First-principles data

Cd4SnSe5 in I4/mmm by GGA-PBEsol -> bulk modulus 67 GPa
CaMgGe in No. 194 by HSE -> bulk modulus 43 GPa
In2Al3As3P2 in Imm2 by GGA-PBEsol -> bulk modulus 70 GPa
ordered Sn₀.₂₅Ge₁.₇₅C in No. 156 by GGA-PBEsol -> bulk modulus 110 GPa
MgCd₃SeTe₃ in No. 6 by MACE-MPA-0 (machine-learned potential) -> bulk modulus 35 GPa
Na₂PdS₂ in No. 71 by PET-OMat-S+D3(BJ) (machine-learned potential) -> bulk modulus 47 GPa
ScMnNi4 in F-43m by MACE-MPA-0 (machine-learned potential) -> bulk modulus 142 GPa
Co₂WAl in No. 123 by PET-OMAD-S (machine-learned potential) -> bulk modulus 226 GPa